{"formula": "low-density amorphous InGaZnO4 (5.53 g/cm³)", "case": "Ga atom (bonded to 5 O; 3.69 Å from the defect) at an O vacancy (charge +2; the missing O was bonded to 2 In and 1 Ga; nearest metals In at 2.1 Å, In at 2.5 Å, Ga at 2.6 Å, Ga at 3.2 Å and Zn at 3.6 Å)", "xc": "LAK on r2SCAN geometries", "remark": "such values missed their lab check; a learned potential made the glass; includes a lasting rearrangement of the glass", "⁷¹Ga quadrupole coupling constant (C_Q) [MHz]": 11.0}